First-principles data

K6B2SbAsP2 (space group P1) | PBEsol | static relative permittivity: 10.2
Ti2P2TeSe (space group Imm2) | HSE06 | calculated band-gap energy: 0.00 eV
Ca2O3V (space group #12) | PBEsol | magnetization M: 0.00 μB/atom
ordered KLiSe0.5Te0.5 (space group #99) | mBEEF | E_form: -1.29 eV atom⁻¹
CaI6MgV (space group #149) | rev-vdW-DF2 | E_form: -1.35 eV atom⁻¹
ordered Ga0.75Al0.25N (space group #215), +2.4% (001) biaxial strain | PBEsol | total energy per atom referenced to zero strain: 9.703 meV per atom | avg. in-plane stress (+ = tension): 5.734 GPa
Mg3ZnSi2O8 (space group Cm), +3% uniaxial strain along [001] | MACE-MPA-0 (machine-learned potential) | total energy per atom referenced to zero strain: 6.702 meV per atom | σ (uniaxial, tension positive): 7.748 GPa
W2NiPt (space group Pmmm) | MACE-MPA-0 (machine-learned potential) (remark: without LO-TO splitting) | highest-frequency Γ mode without LO–TO splitting: 178 1/cm
ordered Al0.5In1.5SSe2 (space group #8) | r2SCAN | E_form: -0.77 eV atom⁻¹
3R-tungsten disulphide | PET-OMat-S+D3(BJ) (machine-learned potential) | wavenumber of the lowest-lying optical phonon at the Brillouin zone centre (negative if imaginary): 292.9 1/cm
ordered Zr1.5Ti0.5N2O (space group #8) | MACE-MPA-0 (machine-learned potential) (remark: doubtful: the cell and its end members may not have kept one structure) | mixing energy relative to Ti2N2O and Zr2N2O in the C2/m structure: 0.995 meV per atom
Hf2SSe5Zr (space group #8), +2% (001) biaxial strain | HSE06+D3 | wavenumber of the lowest-lying optical phonon at the Brillouin zone centre (negative if imaginary): 55.67 1/cm